First-principles data

With RPBE ΔSCF on r2SCAN+rVV10 geometries, we obtain for a surface Ta atom (bonded to 5 N, and to F of the adsorbate; 0.5 Å below the adsorbate-free surface's top heavy atom) beside reacted CF3 (split into CF2 (on Ta) and F (on Ta)) on adsorbate-free cubic-phase TaN(100) with structural distortion (coverage 0.65 × 10¹⁴ cm⁻²) (remark: its lab check passed, but had no case like this; the thin slab distorts; the surface is metastable, as it has a lower form; the slab is probably too thin, so it may be 0.4 eV off; its calibration, in a metal, may not carry over; other products may be lower) a Ta 4f7/2 BE (vs. E_F, one-point calibration to experiment) of 24.16 eV.
Calculations on a surface Ta atom (bonded to 10 Ta, and to Cl of the adsorbate; level with the adsorbate-free surface's top heavy atom; one of 4 alike) beside the adsorbed product of the step HfCl4 → HfCl3* + Cl* on pristine tantalum (110) substrate (coverage 0.81 × 10¹⁴ cm⁻²) with RPBE ΔSCF on r2SCAN+rVV10 geometries (remark: its lab check passed, but had no case like this; the product may have lower forms) yield a Ta 4f7/2 BE (vs. E_F, one-point calibration to experiment) of 22.00 eV and a Ta 4f7/2 chemical shift referenced to the substrate's own Ta 4f7/2 line of 0.43 eV.